Crystal	Symmetry	Theory	Result
ScTiFe<sub>2</sub>C	P4/mmm, tetragonal	PET-OMat-S (machine-learned potential)	shear modulus (Hill average) 46.18 GPa; Young's modulus (Hill average) 125.0 GPa; elastic constant C11 235.2 GPa; elastic constant C12 131.6 GPa; elastic constant C13 67.67 GPa; elastic constant C33 278.3 GPa
CoPt<sub>4</sub>	I4/mmm, tetragonal	MACE-MPA-0 (machine-learned potential)	shear modulus (Hill average) 78.37 GPa; Young's modulus (Hill average) 213.5 GPa; elastic constant C11 411.9 GPa; elastic constant C12 156.6 GPa; elastic constant C13 215.0 GPa; elastic constant C33 323.6 GPa
Zr<sub>3</sub>TiO	Pm-3m, cubic	MACE-MPA-0 (machine-learned potential)	shear modulus (Hill average) 45.65 GPa; Young's modulus (Hill average) 122.0 GPa; elastic constant C11 166.3 GPa; elastic constant C12 102.6 GPa; elastic constant C44 58.08 GPa; Poisson's ratio (Hill average) 0.336
CdHg<sub>3</sub>STe<sub>3</sub>	Amm2, orthorhombic	r2SCAN	shear modulus (Hill average) 12.56 GPa; Young's modulus (Hill average) 34.31 GPa; Poisson's ratio (Hill average) 0.366; longitudinal speed of sound in a polycrystal 2.894 km/s; transverse speed of sound in a polycrystal 1.331 km/s; elastic Debye temperature 139.1 K